When GaSbAs2 in R3m (on the lattice of GaAlAs2) is calculated with LDA (VWN), the density of states within about 0.2 eV of the Fermi level is 0.479 states/eV per atom and the mean Fermi velocity is 8.154 10⁵ m/s.

We ran PBE+D3(BJ) on ordered AlTe0.25Se0.25S0.5 in P3m1 (remark: without LO-TO splitting) and found that its highest zone-center phonon frequency is 468 cm-1.

When Bi5SbTe6 in P3m1 is calculated with HSE06@PBE (remark: doubtful: the gap is so narrow that the bands may be crossed or inverted), the theoretical band gap is 0.08 eV.

We ran PBE on ordered Ta0.5Nb0.5N in Ama2 (+1.6% biaxial strain in the (100) plane, other dimensions held) and found that its mean distance to the nearest neighbour is 2.249 Å, its shortest distance from Ta to its first shell of neighbours is 2.243 Å and its longest distance from Ta to its first shell of neighbours is 2.265 Å.